{"compound": "Ni2ZrGe2", "space_group": "No. 139", "system": "(1 0 0) face, 3.8 Å film", "method": "r²SCAN", "nearest-neighbor distance averaged over all atoms [Å]": 2.364, "film thickness measured between the outermost atomic centers [Å]": 2.619, "minimum nearest-neighbour distance [Å]": 2.278}
{"compound": "TiMo2", "system": "(110) film, about 11 Å thick, with Ta for the outermost Ti", "method": "GGA-PBEsol", "nearest-neighbor distance averaged over all atoms [Å]": 2.654, "height difference Δz between the highest and lowest atoms [Å]": 8.745, "distance from a substituent to the closest unsubstituted atom of the slab [Å]": 2.704}
{"compound": "ScNbB3", "space_group": "Cmcm", "system": "(001) surface, 7.8 Å film", "method": "r²SCAN", "nearest-neighbor distance averaged over all atoms [Å]": 2.025, "film thickness measured between the outermost atomic centers [Å]": 6.551, "minimum nearest-neighbour distance [Å]": 1.717}
{"compound": "NbMo2S2Se4", "space_group": "No. 8", "system": "2D slab, 2 layers", "method": "r2SCAN+D3(BJ)", "nearest-neighbor distance averaged over all atoms [Å]": 2.478, "height difference Δz between the highest and lowest atoms [Å]": 9.684, "mean spacing of neighbouring layers [Å]": 6.297}